First-principles data

DFT (PBEsol) predicts that Na4OBr2 (I4/mmm) has a relative permittivity εr (electronic contribution, averaged over directions) of 3.074 and a directionally averaged long-wavelength refractive index of 1.753.

DFT (PBEsol) predicts that Sc3AlO6 (Cmc21) has a relative permittivity εr (electronic contribution, averaged over directions) of 4.558 and a directionally averaged long-wavelength refractive index of 2.135.

DFT (PBEsol) predicts that Mg6SeS2Te3 (P31m) has a relative permittivity εr (electronic contribution, averaged over directions) of 5.118 and a directionally averaged long-wavelength refractive index of 2.262.

DFT (PBEsol) predicts that MgHgS2 (Pmn21) (remark: doubtful) has a relative permittivity εr (electronic contribution, averaged over directions) of 6.513 and a directionally averaged long-wavelength refractive index of 2.552.

SOGGA gives BaMgAg2V2O8 (P-3) a relative permittivity εr (electronic contribution, averaged over directions) of 4.632 and a directionally averaged long-wavelength refractive index of 2.152.

DFT (PBEsol) gives MoWO6 (P1) a relative permittivity εr (electronic contribution, averaged over directions) of 6.206 and a directionally averaged long-wavelength refractive index of 2.491.

r²SCAN+D3(BJ) gives CaCdV2O7 (C2) a relative permittivity εr (electronic contribution, averaged over directions) of 3.883 and a directionally averaged long-wavelength refractive index of 1.970.

r²SCAN+D3(BJ)-ATM gives Mg3CdSn2O8 (Pm) a relative permittivity εr (electronic contribution, averaged over directions) of 3.627 and a directionally averaged long-wavelength refractive index of 1.904.

DFT (PBEsol) predicts that Cs2PbBr4 (C2/m) (remark: doubtful) has a relative permittivity εr (electronic contribution, averaged over directions) of 3.749 and a directionally averaged long-wavelength refractive index of 1.936.

DFT (PBEsol) gives LiBS2 (I-42d) a relative permittivity εr (electronic contribution, averaged over directions) of 5.583, a directionally averaged long-wavelength refractive index of 2.363 and a birefringence n∥ − n⊥ relative to the optic axis of 0.007.

DFT (PBEsol) predicts that KNaLi4Ag2I8 (Cm) has a relative permittivity εr (electronic contribution, averaged over directions) of 3.467 and a directionally averaged long-wavelength refractive index of 1.862.

DFT (PBEsol) gives Ba2Sr4N3H3 (C2/m) a relative permittivity εr (electronic contribution, averaged over directions) of 6.848 and a directionally averaged long-wavelength refractive index of 2.617.

DFT (PBEsol) gives Hg2SiGeO6 (R-3) (remark: doubtful) a relative permittivity εr (electronic contribution, averaged over directions) of 5.905 and a directionally averaged long-wavelength refractive index of 2.430.

DFT (PBEsol) predicts that LiAgCuTaTe4 (P222) (remark: doubtful) has a relative permittivity εr (electronic contribution, averaged over directions) of 6.998 and a directionally averaged long-wavelength refractive index of 2.645.

DFT (PBEsol) predicts that Li2CdSiTe4 (I-42m) (remark: doubtful) has a relative permittivity εr (electronic contribution, averaged over directions) of 7.488 and a directionally averaged long-wavelength refractive index of 2.736.

DFT (PBEsol) predicts that KLiNb2O6 (R3) has a relative permittivity εr (electronic contribution, averaged over directions) of 5.283, a directionally averaged long-wavelength refractive index of 2.299 and a birefringence n∥ − n⊥ relative to the optic axis of -0.104.